DFT results

Q: What does r²SCAN give for an O vacancy with added 2 H near the interface of amorphous La2O3 on amorphous SiO2 (1.6 Å into the amorphous SiO2 from interface 1) (remark: one site in one model; the defect moves or rebonds away from this site; the passivant doesn't stay bonded at the defect; an unsure charge correction; its depth differs with its charge; not checked against measurements)?
A: The binding energy, positive = bound, referenced to 2 separate H interstitial atoms 3.5 Å into the amorphous SiO₂, at EF = EV(a-La₂O₃) is 1.46 eV.